Computed values

Co2SiO4 (space group Fd-3m), neutral Si-on-Co antisite, 28-atom cell by GGA-PBE -> DOS spin polarization near EF -99.85 %, total magnetization of the cell 19 μB, largest on-site spin moment 2.464 μB